{"formula": "Hf3Zr3RuSb2", "sg": "No. 189", "xc": "PET-MAD-S 1.6 (machine-learned potential)", "formation energy [eV/atom]": -0.7}
{"formula": "SrCuMn2F8", "sg": "Cmmm", "xc": "r²SCAN", "remark": "doubtful", "formation energy [eV/atom]": -2.9}
{"formula": "Ti5MoCo4", "sg": "No. 123", "xc": "PBEsol", "formation energy [eV/atom]": -0.4}
{"formula": "TiCu4Cd", "sg": "No. 216", "xc": "MACE-MPA-0 (machine-learned potential)", "formation energy [eV/atom]": 0.0}
{"formula": "AlB2-type CrB2", "sg": "P6/mmm", "xc": "LDA", "formation energy [eV/atom]": -0.4, "experiment": "formation enthalpy -31 kcal/mol (C32, hexagonal)"}
{"formula": "Ba4SbTe2F", "sg": "I4/mmm", "xc": "PET-MAD-S 1.6+D3(BJ) (machine-learned potential)", "formation energy [eV/atom]": -2.1}
{"formula": "Gd2Ni8AlGe", "sg": "No. 71", "xc": "HSE06", "remark": "doubtful: it includes the strain energy of another functional's geometry", "formation energy [eV/atom]": -0.5}
{"formula": "SnAu2F8", "sg": "P-1", "xc": "HSE06+D3(BJ)", "remark": "doubtful: it includes the strain energy of another functional's geometry", "formation energy [eV/atom]": -1.5}
{"formula": "KAg2PCl6", "sg": "No. 146", "xc": "r²SCAN", "remark": "doubtful: it relaxed to a cell whose proportions differ from the given one's by over 8%", "formation energy [eV/atom]": -0.9}
{"formula": "Sn2ZnO3", "sg": "No. 11", "xc": "r2SCAN+rVV10", "formation energy [eV/atom]": -1.4}
{"formula": "NaInSb", "sg": "No. 1", "xc": "LDA", "formation energy [eV/atom]": -0.3}
{"formula": "MoNi4Cu", "sg": "No. 97", "xc": "HSE06", "remark": "doubtful: it includes the strain energy of another functional's geometry", "formation energy [eV/atom]": 0.5}
{"formula": "TiSiC2", "sg": "R3m", "xc": "PET-OMat-S (machine-learned potential)", "formation energy [eV/atom]": -0.1}
{"formula": "Y5S7", "sg": "No. 12", "xc": "MACE-MPA-0 (machine-learned potential)", "formation energy [eV/atom]": -2.1}
{"formula": "ordered GaAlTe2.5Se0.5", "sg": "No. 1", "xc": "vdW-DF3-opt1", "remark": "doubtful: it includes the strain energy of another functional's geometry", "formation energy [eV/atom]": -0.4}
{"formula": "Ca2RuAgO6", "sg": "No. 146", "xc": "PBEsol", "formation energy [eV/atom]": -1.7}